DFT results

Ga6PAs2Sb3 (Pm), neutral Ga vacancy (site 4 of 6), 24-atom cell, from the pure elements; PBE+D3 (remark: doubtful: it includes the strain energy of another functional's geometry); ΔE_f 2.68 eV
NbTaCN (#160), neutral C vacancy, relative to the pure elements, supercell of 28 atoms; PBE; ΔE_f 1.04 eV
GeP3 (#166), neutral Ge on the P site, supercell size: 32 atoms, chemical potential limit: Ge-rich; PBEsol; ΔE_f 0.27 eV
ordered WS1.5Se0.5 (#156), neutral H interstitial, relative to the pure elements, supercell of 24 atoms; PBE (remark: doubtful: it includes the strain energy of another functional's geometry); ΔE_f 1.77 eV
AlGa2InO6 (#146), neutral In on the Al site, relative to the pure elements, supercell of 40 atoms; PBEsol; ΔE_f 4.21 eV
Ca2ZnN2 (I4/mmm), neutral Zn vacancy, 25-atom cell, from the pure elements; PET-OMat-S (machine-learned potential); ΔE_f 3.57 eV
LaPt2Si2 (I4/mmm), neutral Si interstitial, 25-atom cell, from the pure elements; BLYP (remark: doubtful: it includes the strain energy of another functional's geometry); ΔE_f 5.06 eV
L10 NiFe (P4/mmm), neutral Fe vacancy, 32-atom cell, Fe-rich; SevenNet-l3i5 (machine-learned potential); ΔE_f 1.37 eV
MoN (#194), neutral N vacancy, supercell size: 32 atoms, chemical potential limit: N-rich; LAK (remark: doubtful: it includes the strain energy of another functional's geometry); ΔE_f 1.37 eV
Ru2B3 (#194), neutral B vacancy (3-fold site), supercell size: 40 atoms, chemical potential limit: Ru-rich; PBE; ΔE_f 1.14 eV
HfGeZrTiO8 (#5), neutral O vacancy (next to 1 Ti), relative to the pure elements, supercell of 24 atoms; r²SCAN; ΔE_f 6.21 eV
Sn2TiS6 (#164), neutral S on the Sn site, relative to the pure elements, supercell of 36 atoms; PET-OMat-S+D3(BJ) (machine-learned potential) (remark: doubtful: the cells may differ in a second way, such as a distortion that only some of them made, so their differences needn't come from the stated change); ΔE_f 2.61 eV
VMoS2Se2 (#156), neutral Se vacancy (next to 3 Mo), relative to the pure elements, supercell of 24 atoms; PET-OMat-S (machine-learned potential) (remark: doubtful: it includes the strain energy of another functional's geometry); ΔE_f 2.45 eV
ordered In0.2Al0.8Sb (#1), neutral Sb vacancy (site 3 of 5), relative to the pure elements, supercell of 30 atoms; PBEsol (remark: doubtful); ΔE_f 2.78 eV
GeSi5 (#156), neutral Si vacancy (site 7 of 10), supercell size: 36 atoms, chemical potential limit: Ge-rich; SevenNet-0 (machine-learned potential); ΔE_f 2.29 eV
Al4PbBaTe8 (#89), neutral Al vacancy (site 2 of 2), relative to the pure elements, supercell of 28 atoms; MACE-MPA-0 (machine-learned potential); ΔE_f 2.68 eV
ordered Ga0.6Al0.4P (#8), neutral Ga on the Al site (site 2 of 2), relative to the pure elements, supercell of 30 atoms; PBEsol+D3(BJ) (remark: doubtful: it includes the strain energy of another functional's geometry); ΔE_f 0.34 eV
MoTi4N5 (#12), neutral Ti vacancy (site 2 of 2), relative to the pure elements, supercell of 30 atoms; r2SCAN+rVV10 (remark: doubtful: it includes the strain energy of another functional's geometry); ΔE_f 2.84 eV
HgCd5S6 (#6), neutral Cd vacancy (site 3 of 5), relative to the pure elements, supercell of 24 atoms; MS2 (remark: doubtful: it includes the strain energy of another functional's geometry); ΔE_f 3.86 eV
AlGa2In3N6 (#8), neutral Ga vacancy (site 1 of 2), relative to the pure elements, supercell of 36 atoms; MACE-MPA-0 (machine-learned potential); ΔE_f 6.21 eV
SnSi3C2Ge2 (R3m), neutral O interstitial, 32-atom cell, from the pure elements; PBEsol; ΔE_f -3.06 eV
Os2CsO6 (#141), neutral Cs vacancy, relative to the pure elements, supercell of 36 atoms; PET-OMAD-S (machine-learned potential); ΔE_f 3.32 eV
SnGe2SiO8 (#3), neutral Si on the Ge site (site 1 of 2), relative to the pure elements, supercell of 24 atoms; PBEsol; ΔE_f -2.81 eV
ZrHfSr2O6 (#53), neutral Zr on the Hf site, relative to the pure elements, supercell of 40 atoms; LDA (remark: doubtful: it includes the strain energy of another functional's geometry); ΔE_f 0.46 eV
ordered Sn0.125Si0.375Ge0.5 (#121), neutral native Sn interstitial, relative to the pure elements, supercell of 32 atoms; PBEsol (remark: doubtful); ΔE_f 3.37 eV
ordered Mg0.5Zn0.5Te (#156), neutral Zn vacancy (site 2 of 2), relative to the pure elements, supercell of 32 atoms; PBE; ΔE_f 2.51 eV
Cu3Li (#69), neutral Cu vacancy (site 2 of 2), -0.5% biaxial (110) strain, 32-atom supercell, Cu-rich conditions; RPBE; ΔE_f 1.05 eV
MoTiSe4 (#187), neutral Se vacancy (next to 3 Ti), relative to the pure elements, supercell of 24 atoms; LDA; ΔE_f 1.57 eV
ordered W0.5Mo0.5S2 (#187), neutral S vacancy (next to 3 Mo), in-plane strain: +2% biaxial, plane: (0001), cell size: 24 atoms, μ_i = μ_i(pure element); PBE+D3(BJ); ΔE_f 3.53 eV
LiIO3 (P3), neutral F interstitial, 30-atom cell, from the pure elements; r²SCAN; ΔE_f 0.48 eV
PdRuSi4 (#166), neutral Pd vacancy, relative to the pure elements, supercell of 24 atoms; SevenNet-l3i5 (machine-learned potential); ΔE_f 1.67 eV
cinnabar-type HgTe, neutral F interstitial, +2.25% biaxial (0001) strain, 24-atom supercell, Te-rich conditions; PBE+D3 (remark: doubtful: it includes the strain energy of another functional's geometry); ΔE_f -1.66 eV